Simulation summary

Within r2SCAN, PtRhFeV (Pmmm, No. 47) (-0.5% uniaxial strain along [001]) (remark: doubtful) is found to have a density of states within about 0.2 eV of the Fermi level of 0.503 states/eV per atom, a mean Fermi velocity of 3.964 10⁵ m/s, a spin polarisation near the Fermi level of -74.69 %, a largest spin moment on one atom of 3.138 μB, an energy relative to the unstrained cell of 0.202 meV/atom and a uniaxial stress, positive in tension of -1.049 GPa.
Within LAK, B33 PdZr is found to have a density of states within about 0.2 eV of the Fermi level of 0.558 states/eV per atom and a mean Fermi velocity of 3.594 10⁵ m/s.